DFT (r2SCAN) run on Hf2NbGe2 (space group P4/mbm) finished: colour CIELAB (L*) = 73, colour CIELAB (a*) = 1, colour CIELAB (b*) = 2, colour CIELAB (C*) = 2